Simulation summary

We ran rVV10 on SiGeO4 (space group P-3m1) and found that its G_Hill is 45.68 GPa, its polycrystalline Young's modulus (Hill) is 115.5 GPa, its elastic tensor component C11 is 390.1 GPa, its elastic tensor component C12 is 117.5 GPa and its elastic tensor component C13 is 11.31 GPa. We ran DFT (PBEsol) on In5GaP3Sb3 (space group P3m1) (-1.2% uniaxial strain along [0001]) and found that its volume per atom is 28.7 Å³/atom. We ran hybrid DFT (HSE06) on Cd3BeS2Te2 (space group Pm) (-1.5% biaxial strain in the (001) plane) and found that its volume per atom is 26.4 Å³/atom. We ran hybrid DFT (HSE06) on ScZrTaO6 (space group P42nm) (+2.25% shear deformation between [001] and [110]) and found that its calculated smallest valence-to-conduction band gap at the same k-point is 5.035 eV. When Sr4As2ClBr (space group P-1) is calculated with PET-MAD-S 1.6+D3(BJ) (machine-learned potential), the formation energy from the elements is -1.95 eV atom⁻¹. We ran DFT (PBEsol) on Ti2MnPt2CoAl2 (space group C222) (C222 order) and found that its magnetic moment is 0.16 μ_B/atom. When ZrTiC2 (space group P-3m1) is calculated with DFT (PBEsol), the calculated band gap Eg is 0.00 eV. We ran PET-OMat-S (machine-learned potential) on SrCrFeP2 (space group I-4m2) and found that its formation energy from the elements is -0.74 eV atom⁻¹.